Task: estimate the ωB97M-V/SMD//B3LYP-D4 result for the wet-etch step in which aqueous H₂O₂ breaks the Sc-O bond of the Sc₂O₃ cluster model ScCl₂(H₂O)-OSc(OH)₂(H₂O) while keeping its own O-O bond (with 3 extra explicit water molecules and 1 M etchant, route where the new group first attaches to the metal) (remark: this method missed its lab check; includes the metal's uptake of water; the metal may hold too few waters; forms with a further bridge, which can be much lower, were left out).
Answer: electronic energy of the reactant complex relative to the isolated reactants -161.8 kJ mol⁻¹, relative electronic energy of TS1 (Sc–O bond forming, separated reactants = 0) -160.6 kJ mol⁻¹, ΔE_el(INT1, bond intact, new non-aqua ligand on the metal) vs. separated reactants -175.1 kJ mol⁻¹, electronic energy of the second saddle point (H transfer) relative to the separated-reactant asymptote -171.1 kJ mol⁻¹, ΔE_elec (separated reactants → Int2, bond intact, new metal-bound group other than H2O) -191.5 kJ mol⁻¹ and electronic energy of the third transition state relative to the separated reactants (Sc-O forms, Sc-O breaks and H transfer) -134.1 kJ/mol

Task: estimate the ωB97M-V/SMD//B3LYP-D4 result for reaction of aqueous NH₂O⁻ with the SiH₂(OH)–SbH₂ cluster (Sb-doped Si model) breaking the Si–Sb bond (extra explicit waters: 3, etchant: 1 M, mechanism: associative) (remark: this method missed its lab check).
Answer: electronic energy of the reactant complex relative to the isolated reactants -75.0 kJ mol⁻¹, relative electronic energy of TS1 (Si–O bond forming, separated reactants = 0) -49.2 kJ mol⁻¹, ΔE_elec of the first intermediate (adduct) vs. separated reactants -84.9 kJ mol⁻¹, E_el(TS2, Si–Sb cleavage) − E_el(separated reactants) -83.3 kJ mol⁻¹, electronic energy of IM2 (bond cleaved, new group attached to the centre) with respect to the isolated reactants -112.6 kJ mol⁻¹ and electronic energy of TS3 (H transfer) relative to the separated reactants -66.5 kJ mol⁻¹